tantalum manganese germanide (TaMn$_2$Ge) (Fm$\bar{3}$m), (110) surface, 4.2-Å-thick slab by HSE06 → theoretical band gap 0.00 eV
Cs$_3$RbCd$_2$Pb$_2$ intermetallic (Pm) by HSE06 → theoretical band gap 0.52 eV
Sc$_4$CS$_3$ (100) (I4/mmm), 10.1-Å-thick slab by HISS → theoretical band gap 0.00 eV
Mg5Ta4 (I4/mmm) by HSEsol → theoretical band gap 0.00 eV